DFT results

| formula | symmetry | system | theory | result | experimental value |
|---|---|---|---|---|---|
| SrAlNbO5 | C2/c, no. 15 | - | DFT (r2SCAN) | density 4.49 g/cm³; energy above competing phases 21 meV/atom; cohesive energy 6.47 eV/atom | - |
| BeFe2(TeO3)4 | I-42d | - | r2SCAN+U | density 4.68 g/cm³; energy above competing phases 20 meV/atom | - |
| LiCaInF6 | P-31c, no. 163 | - | DFT (r2SCAN) | density 3.85 g/cm³; energy above competing phases 21 meV/atom; cohesive energy 4.62 eV/atom | - |
| Ni3Be | Pm-3m, no. 221 | - | DFT (r2SCAN) | net moment 0.4 μB/atom | - |
| GaSbO4 | I41md, no. 109 | - | DFT (r2SCAN) | calculated least direct gap 1.73 eV | - |
| CsTi4Hg4 | Cmmm, no. 65 | - | DFT (r2SCAN) | shear modulus 10 GPa; Young's modulus 27 GPa | - |
| CoPO4·H2O | P-1, no. 2 | - | r2SCAN+U | density 3.48 g/cm³ | - |
| MnO2 | Pbca | - | DFT (r2SCAN) | energy of formation -2.0 eV/atom | MnO2 (pyrolusite, P42/mnm): formation enthalpy = -520.03 kJ/mol (298 K) |
| FeTlAs | P4/nmm, no. 129 | - | r2SCAN+rVV10 | largest atomic moment 2.84 μB; magnetisation 0.00 T; size of the spin polarisation at Fermi level 0.0 %; lead of parallel spins over the best other order -171 meV per magnetic atom | - |
| K2RuCl6 | I4/mmm | - | r2SCAN+rVV10 | density 2.90 g/cm³; energy above competing phases -73 meV/atom; cohesive energy 3.37 eV/atom | K2RuCl6 (Fm-3m): density = 2.782 g/cm³ |
| Y(OH)F2·H2O | Pbcm | - | DD-r2SCANH with spin-orbit coupling | calculated band gap 10.2 eV | - |
| LiMnFeO4 | Pmn21, no. 31 | - | r2SCAN+U | largest atomic moment 3.83 μB; magnetisation 0.00 T; lead of parallel spins over the best other order -115.2 meV per magnetic atom | - |
| NaCrH3 | Pnma | - | DFT (r2SCAN) | volume 10 Å³/atom | - |
| TlCuMn2Te4 | Ima2, no. 46 | - | r2SCAN+rVV10 | net moment 1.0 μB/atom | - |
| EuCoIrAs2 | I-4m2, no. 119 | - | DFT (r2SCAN) | shear modulus 30 GPa; Young's modulus 80 GPa | - |
| Gd2Cu5Ga12 | I4/mmm | - | r2SCAN+rVV10 | energy of formation -0.3 eV/atom | - |
| Gd2Sb | I4/mmm, no. 139 | - | DFT (PBE) | density 8.27 g/cm³; energy above competing phases 9 meV/atom; cohesive energy 4.20 eV/atom; states at Fermi level 1.36 per eV per atom | - |
| Hf2VO6 | P42/mnm, no. 136 | - | DFT (PBE) | net moment 0.1 μB/atom | - |
| Hg7O6Cl2 | P-1 | - | r2SCAN+D4 | energy of formation -0.5 eV/atom | - |
| K2PtC2 | P-3m1, no. 164 | - | DFT (r2SCAN) | density 4.16 g/cm³; energy above competing phases -56 meV/atom; cohesive energy 4.70 eV/atom | - |
| HeAlF3 | Pm-3m, no. 221 | gap: HSE06, wavelength: 157, thickness: 500 | r2SCAN+rVV10 with independent particles and HSE06's gap, at 157 nm | refractive index at 157 nm, if that lies below the direct gap 1.42; birefringence at 157 nm, if that lies below the direct gap 0.000 | - |
| KBiTi2O6 | R3 | - | hybrid DFT (HSE06) | calculated least direct gap 4.12 eV | K0.5Bi0.5TiO3 (alloy, P4mm): optical gap = 3.01 eV (ceramic, direct, UV-visible) |
| PbAu2Br4 | P-1 | - | r2SCAN+rVV10 | volume 32 Å³/atom | - |
| NaLaSi2O6 | C2/c, no. 15 | - | DFT (r2SCAN) | volume 13 Å³/atom | - |
| BaAlSiH | P3m1, no. 156 | - | DFT (r2SCAN) | net moment 0.0 μB/atom | - |
| Ta3Os | Pm-3n, no. 223 | - | DFT (r2SCAN) | bulk modulus 262 GPa | - |
| FrTi2F6 | C2/c, no. 15 | - | r2SCAN+U | energy of formation -3.5 eV/atom | - |
| NaOH | P213, no. 198 | - | DFT (PBE) | density 1.75 g/cm³; energy above competing phases 39 meV/atom; cohesive energy 3.44 eV/atom | NaOH (Cmcm): density = 2.03 g/cm³, cohesive energy = 999.75 kJ/mol, or 3.4539 eV per atom (enthalpy of atomisation at 298.15 K) |
| CdGaS2Cl | P3m1, no. 156 | - | vdW-DF-cx | volume 22 Å³/atom | - |
| TaReCoGe | F-43m, no. 216 | spin-restricted | DFT (r2SCAN) | density 14.58 g/cm³; cohesive energy 6.01 eV/atom; states at Fermi level 0.90 per eV per atom | - |
| ordered In0.5Ga0.5S | P2/m, no. 10 | - | DFT (r2SCAN) | volume 25 Å³/atom | - |
| Cs2Mg4GeSb2 | I4/mmm, no. 139 | - | DFT (r2SCAN) | volume 31 Å³/atom | - |